Simulation summary

We ran r2SCAN+rVV10 on C$_{12}$H$_{16}$Cu$_3$N$_{16}$O$_2$ (C2/m) and found that its energy above hull (E$_{hull}$) is 281 meV/atom, its E$_{coh}$ is 4.59 eV per atom and its density ρ is 2.18 g/cm3.
When CsNa$_2$LaCl$_6$ (R3) is calculated with r2SCAN+rVV10, the energy above hull (E$_{hull}$) is 61 meV/atom, the E$_{coh}$ is 3.95 eV per atom and the density ρ is 2.97 g/cm3.